a free-standing (111) film of 8 cation layers cut from cubic P-43m ZrO2, bare, held to its symmetry
functional: LDA on r²SCAN+rVV10 geometries
remark: not checked against measurements
energy of the crystal that it was cut from relative to the bulk monoclinic (P21/c) phase: 65.1 meV per cation

free-standing (001) slab of tetragonal (P42/nmc) HfO2 with 4 cation layers, indexed on a 3.6 × 3.6 × 5.2 Å cell, with 2 × (O replaced by 2 F) on each face per 25 Å² cell
functional: r²SCAN+rVV10
remark: not checked against measurements
energy of the crystal that it was cut from relative to the bulk monoclinic (P21/c) phase: 127.8 meV per cation

unsupported 6-cation-layer (001) slab cleaved from ferroelectric o-Hf0.5Zr0.5O2 (Pca21), polar axis c, Hf and Zr in alternate planes, 1×2 cell, with 1 × (F⁻ added on the positive face and O replaced by F on the negative face) per 53 Å² cell
functional: PBEsol on r²SCAN+rVV10 geometries
remark: not checked against measurements
energy of the crystal that it was cut from relative to the bulk monoclinic (P21/c) phase: 55.8 meV per cation
vacuum level at the polarization's positive face minus that at its negative face: -0.09 eV